Simulation summary

Crystal	Symmetry	System	Functional	Remark	Result
dissociation of Al(N(CH3)2)F2* into Al(N(CH3)2)F* and F* on Al-terminated Ni2Al3(10-11)	-	-	rev-vdW-DF2	this method missed its lab check	intrinsic activation energy of the surface step, from the adsorbed reactant 0.56 eV; TS energy vs. gas-phase reactant -2.34 eV
glassy InGaZnO4	-	O atom (neighbours Ga at 1.94 Å (which has 3 O), Zn at 1.97 Å (4 O), In at 2.12 Å (5 O), Zn at 2.14 Å (4 O); 3.43 Å from the defect) at an O vacancy holding one H (charge 0; as H on metal; the missing O was bonded to 1 Ga and 2 Zn; nearest metals Ga at 1.9 Å, Zn at 1.9 Å, Zn at 2.2 Å, Zn at 3.4 Å and Ga at 3.8 Å)	LAK on r²SCAN geometries	not checked against measurements; a learned potential made the glass; it may ionize in a larger cell; this form is never the stable one in HSE06	¹⁷O a_iso -116 MHz; smallest-magnitude principal value of the ¹⁷O hyperfine tensor -105 MHz; ¹⁷O hyperfine coupling Ayy (intermediate-magnitude principal value) -105 MHz; largest-magnitude ¹⁷O A-tensor principal component -138 MHz
amorphous GaZnO_x (Ga/Zn = 5/1)	-	O atom (of a hydroxyl; neighbours Ga at 1.87 Å (which has 4 O), Ga at 1.91 Å (4 O); H at 1.009 Å; 1.01 Å from the defect) at interstitial H (charge +1; as a hydroxyl; nearest metals Ga at 2.4 Å, Ga at 2.5 Å, Ga at 2.5 Å, Zn at 3.0 Å and Ga at 3.1 Å), broadened by 1 eV, energy scale aligned to the experimental peak of ZnO	r²SCAN with half a core hole	such values missed their lab check; a learned potential made the glass	E_onset (O K-edge, σ = 0.25 Mb) 534.64 eV; centre of gravity of the oxygen K-edge X-ray absorption spectrum over 528–548 eV 540.57 eV; O K-edge XANES peak energy (peak 1 of 2) 538.4 eV; O K-edge absorption peak energy (2nd of 2 peaks) 541.2 eV
amorphous indium gallium zinc oxide with an atomic ratio of In:Ga:Zn = 1:1:2	-	O atom (bonded to 1 In, 1 Ga and 1 Zn; 3.75 Å from the defect) at interstitial H (charge -1; as H on metal; nearest metals Ga at 1.7 Å, Zn at 1.8 Å, Zn at 2.3 Å, Ga at 2.4 Å and Ga at 3.5 Å)	LAK on r²SCAN geometries	such values missed their lab check; a learned potential made the glass; usually not the lowest form at this charge	¹⁷O quadrupolar coupling constant C_Q 4.24 MHz
CH3NC(CH2)NCH2 on the Al/Cu-terminated η2-CuAl(001) surface, with a the longest and b the shortest cell axis	-	-	optB88-vdW//rev-vdW-DF2	the same calculation in rev-vdW-DF2 missed its lab check	formation energy taking CH4(g), NH3(g) and H2(g) as reference states 3.23 eV
cubic BN	-	defect pair of a carbon dopant on a nitrogen site and a boron vacancy, charge -1, spin 1/2, about Cs symmetry, nucleus: N with 4 B at 1.56 to 1.59 Å, 2.48 Å from the atom with the most spin, mean of 2 alike	HSE06	-	¹⁴N Fermi contact hyperfine constant 5.54 MHz; dipolar hyperfine coupling T of ¹⁴N (A∥ = A_iso + 2T) 1.95 MHz; ¹⁴N nuclear quadrupole coupling constant 0.05 MHz; ∫(ρ↑ − ρ↓) dV over the atom's Voronoi cell 0.030 electrons; s-orbital spin population in the atom's PAW sphere 0.002 electrons; local p-channel spin population (PAW-sphere projection) 0.024 electrons
Ta(CH3)3Cl2 + GeH4 → TaH(CH3)3Cl + GeH3Cl (gas-phase ligand exchange)	-	-	transition-state theory with Eckart tunneling on ωB97M-V//ωB97X-D3(BJ)	not checked against measurements	log₁₀[k∞(100 °C)/(cm³ molec⁻¹ s⁻¹)] -32.5; log₁₀[k∞(200 °C)/(cm³ molec⁻¹ s⁻¹)] -28.4; log₁₀[k∞(300 °C)/(cm³ molec⁻¹ s⁻¹)] -25.7; log₁₀[k∞(400 °C)/(cm³ molec⁻¹ s⁻¹)] -23.8
hydroxylated α-Al2O3(0001) with 15.3 bridging OH per nm²	-	reaction O-H* + Ge(OEt)4 → O-Ge(OEt)3* + EtOH (first ligand exchange), cell area 1.37 nm²	r²SCAN+rVV10	-	zero-point energy correction to the activation barrier from the adsorbed state -0.11 eV; zero-point energy correction to the transition-state energy relative to the separated reactants -0.13 eV; zero-point correction to the adsorption energy of the unreacted molecule -0.02 eV; zero-point vibrational energy (ZPVE) correction to the energy of reaction, from separated reactants to separated products -0.02 eV
wurtzite GaN	P63mc, #186	defect pair of a beryllium dopant on a gallium site and a phosphorus dopant on a nitrogen site, charge +1, C1 symmetry, local vibrational mode: the 2nd highest of 8	PBEsol at r²SCAN's lattice	-	harmonic frequency ω 786 cm-1
carbon substituting for oxygen together with added hydrogen near the amorphous HfO2/amorphous InGaZn4O7 interface	-	within non-crystalline InGaZn4O7, 3.7 Å from interface no. 1	HSE06	one site in one model	total spin moment in charge state +4 1 Bohr magnetons; maximum Hirshfeld spin moment on a single atom (C), charge state +4 0.34 Bohr magnetons
m-ZrO2	-	lanthanum dopant on a zirconium site, charge +2, spin 3/2, about C1 symmetry, nucleus: Zr with 7 O at 2.01 to 2.35 Å, 7.51 Å from the atom with the most spin	r²SCAN on HSE06 geometries	a lower, rearranged state exists	⁹¹Zr quadrupole coupling constant CQ -42.9 MHz; ∫(ρ↑ − ρ↓) dV over the atom's Voronoi cell -0.013 electrons
aqueous conversion of [Sn(C6H4O7)(H2O)]²⁻ (distorted seesaw, singlet, ligand bound by 1 alcohol O and 2 carboxyl O) to [Sn(C6H5O7)(OH)]²⁻ (seesaw, singlet, ligand bound by 1 alcohol OH and 2 carboxyl O, protonated at coordinated alcohol O)	-	balanced by liquid water; ligand, in any protonation state: citrate	r²SCAN-D4/SMD//B3LYP-D4 with no outer waters	not checked against measurements	ΔG° at 25 °C 22.1 kJ/mol
rock salt PbS	-	potassium at an interstitial site	r²SCAN+rVV10	-	nearest-neighbour K–S distance, charge state +1 2.85 Å
otherwise adsorbate-free AlSb(110) surface	-	reaction PH3(g) + Cl* → PH2* + HCl(g) (exchange with a surface group; the molecule's H atom bonds to the surface group's Cl atom, and the rest of the molecule stays on the surface) at a surface Al atom, H on an adjacent Sb, 1.61 nm² surface cell	r²SCAN+rVV10	-	zero-point correction to E_ads before reaction 0.08 eV; zero-point correction to ΔE_rxn, from the separated reactants to the separated products -0.04 eV
monoclinic HfO2	P21/c	N on O's site next to a vacancy of O, on the O site with 4 Hf neighbours at a mean 2.20 Å and the O site with 3 Hf neighbours at a mean 2.08 Å, net spin 1 μB at charge +2 and 0 μB at charge +1, in a metastable form at charge +2	HISS + one-dimensional multiphonon theory with HSE06 coupling	one charge is never the lowest (negative U); the host also self-traps holes; such values missed their lab check badly, and real capture can be far faster	hole-capture cross section of the +1 charge state at room temperature, direct multiphonon process 1.4e-17 cm²
amorphous indium gallium zinc oxide with an atomic ratio of In:Ga:Zn = 10:1:1	-	Zn atom (neighbours O at 1.96, 2.04, 2.08, 2.22 and 2.26 Å; nearest metal In at 2.99 Å; 1.74 Å from the defect) at an O vacancy (charge +2; the missing O was bonded to 2 In and 1 Zn; nearest metals Zn at 1.7 Å, In at 2.5 Å, In at 2.6 Å, In at 3.4 Å and In at 3.5 Å)	HSE06 ΔSCF on r²SCAN geometries	not checked against measurements; a learned potential made the glass; without the cell's charged background, about 0.2 eV higher per unit of positive charge	Zn 2p BE shift vs. mean Zn BE of the defect-free film 0.69 eV
gaseous MnCpF	-	name: (cyclopentadienyl)fluoromanganese	CCSD(T)//ωB97X-D3(BJ)	not checked against measurements	first vertical ionization energy 8.57 eV
ordered Hf0.5Zr0.5O2	Pc, #7	defect pair of an aluminum dopant on a hafnium site and a nitrogen dopant on an oxygen site, polar orthorhombic phase, Hf and Zr in alternate (001) planes, charge +3, spin 1/2, on the O site with 2 Hf and 1 Zr at a mean 2.11 Å, about C1 symmetry, nucleus: Hf with 7 O at 2.08 to 2.28 Å, 3.03 Å from the atom with the most spin	HSE06	-	∫(ρ↑ − ρ↓) dV over the atom's Voronoi cell 0.002 electrons
4H-SiC	-	iron dopant on a silicon site, at the h site of Si, total magnetic moment 5 μ_B for q = -1 and 4 μ_B for q = -2	HISS + one-dimensional multiphonon theory with HSE06 coupling	such values missed their lab check badly, and real capture can be far faster	direct nonradiative multiphonon electron capture cross section at room temperature, initial charge state -1 2e-19 cm²
the reaction Ru(CO)4* → Ru(CO)3* + CO* on Ru/Si-terminated CsCl-type RuSi(110) precovered with 14.4 Si per nm²	-	0.97 nm² cell	harmonic transition-state theory on r²SCAN+rVV10//rev-vdW-DF2	the same calculation in rev-vdW-DF2 missed its lab check on clean surfaces' barriers; an adsorbed state may be short-lived; may be too fast, as any rise to the separated fragments isn't counted	log₁₀ of the forward rate constant kf (s⁻¹) at 200 °C 9.1; log₁₀ of the forward rate constant kf (s⁻¹) at 300 °C 9.6; log₁₀ of the forward rate constant kf (s⁻¹) at 400 °C 9.9
the reaction Si3H8* → SiH3SiH2* + SiH3* on Si-terminated NbSi2(10-12) precovered with 3.9 N(CH3)2 per nm²	-	1.53 nm² cell	optB88-vdW//rev-vdW-DF2	the same calculation in rev-vdW-DF2 missed its lab check on clean surfaces' barriers; the surface itself rearranges; the layer rearranges into a higher form than its reference, and a lower one may exist; an adsorbed state may be short-lived; only an estimate, as no saddle converged	reverse reaction barrier with respect to separately adsorbed products 1.80 eV
wurtzite Al0.86B0.14N(0001) film sandwiched between Ti-terminated TiN(111) electrodes under short-circuit conditions	-	8-cation-layer film, minority cations ordered in zigzag chains, rocksalt TiN electrodes strained to the film lattice, monodomain	r²SCAN+rVV10	not checked against measurements; an interface reacted	polarization along the film normal for the mid-film geometry at zero electric field, with respect to the layered hexagonal structure 140.2 μC/cm2; mid-film electric displacement 141.4 μC/cm2; out-of-plane strain at the film center relative to bulk with the same in-plane lattice parameters 0.2 %
(111) surface of TiN with a full NH overlayer where the next nitrogen layer would lie	-	C atom (in C2H6In; bonded to 3 H and In; one of 2 alike) of the adsorbed product of the step N-H* + InMe3 → N-InMe2* + CH4, adsorbed at an areal density of 1.08/nm²	PBEsol ΔSCF on r²SCAN+rVV10 geometries	its lab check passed, but had no case like this; an idealized termination; the product may have lower forms; the hole is probably overscreened in this small cell	C 1s binding energy (referenced to the Fermi level, calibrated to one measured line) 284.58 eV
amorphous InZnO_x (In/Zn = 1/2)	-	O atom (bonded to 3 Zn at 1.91 to 2.00 Å), undefected host, quenched structure no. 4	r²SCAN with semicore states	such values missed their lab check; a learned potential made the glass	¹⁷O quadrupolar coupling constant C_Q 1.95 MHz
reaction Zr(cyclo[CCHCHCHCH])(Cp)* → Zr(Cp)* + cyclo[CCHCHCHCH]* on Al-terminated D023-ZrAl3(110)	-	-	RPBE//rev-vdW-DF2	this method puts whole depositions too far uphill; an adsorbate's ring lies on the surface, and has nearly left its metal	reaction energy with each species adsorbed separately -0.11 eV
vacant O site in amorphous In–Ge oxide (In:Ge = 5:1)	-	mean over sites, EF = E_CBM, vs. ½O2	r2SCAN	a learned potential made the glass; not checked against measurements	formation energy at charge +2 2.16 eV
amorphous InZnO_x (In/Zn = 1/5)	-	In atom (bonded to 4 O; to 5 O without the defect; 2.63 Å from the defect) at interstitial H (charge -1; as H on metal; nearest metals Zn at 1.7 Å, Zn at 1.7 Å, Zn at 2.6 Å, In at 2.6 Å and In at 3.3 Å)	r2SCAN	such values missed their lab check, which had only other elements; a learned potential made the glass; usually not the lowest form at this charge; the sign means little, as η is near 1	¹¹⁵In nuclear quadrupole coupling constant (C_Q) 147 MHz; electric field gradient asymmetry parameter 0.96
O interstitial in an amorphous In-Ga mixed oxide (In:Ga = 1:1 by moles of metal)	-	per-site values, averaged	HSE06	a learned potential made the glass; not checked against measurements; it may sooner change its charge at some sites; a lower hop is often missed	lowest single-hop barrier (charge -2, the spare oxide ion moves on) 0.88 eV
amorphous indium gallium zinc oxide with an atomic ratio of In:Ga:Zn = 1:4:1	-	H atom (of a hydroxyl; nearest O at 0.974 and 2.01 Å; its O has In at 2.11 Å (which has 5 O), In at 2.17 Å (5 O)) at interstitial H (charge -1; as a hydroxyl; nearest metals Ga at 2.5 Å, In at 2.7 Å, In at 2.8 Å, In at 3.2 Å and Ga at 3.2 Å)	HSE06 on r²SCAN geometries	such values missed their lab check, which had only other elements; a learned potential made the glass; metals trap two of the electrons, and in HSE06 such forms are almost never as stable as charge +1	quadrupolar coupling C_Q(²H) 0.270 MHz; electric field gradient asymmetry parameter 0.09
Co(C6H12NO4)(H2O)2⁺ (aq)	-	distorted octahedral, quartet, ligand bound by 2 alcohol OH, 1 amine N and 1 carboxyl O, protonated at coordinated alcohol O ×2; ligand, in any protonation state: bicinate	B3LYP-D4/C-PCM with no outer waters	-	length of the O–H bond to the most positive H atom 0.971 Å; ZPVE 637.2 kJ/mol; CN(Co) 6
rutile SnO2	P42/mnm, #136	chromium dopant on a tin site, net spin moment: 1 μB for charge +1, 2 μB for charge 0	DD-r²SCAN	the spin is unsure; such values missed their lab check	free-to-bound emission linewidth at 0 K (electron capture in charge state +1) 0.53 eV
a single Cr adatom on Si(111), with one Cl on each top Si atom	-	-	transition-state theory on r²SCAN+rVV10	this method missed its lab check on barriers; the adatom is metastable, as it's lower once it enters or rearranges the surface; only a scale, as the barrier is under 3 kT	site-to-site jump frequency per path along the easiest direction at 250 °C 3.7e+11 s⁻¹; site-to-site jump frequency per path along the easiest direction at 400 °C 6.3e+11 s⁻¹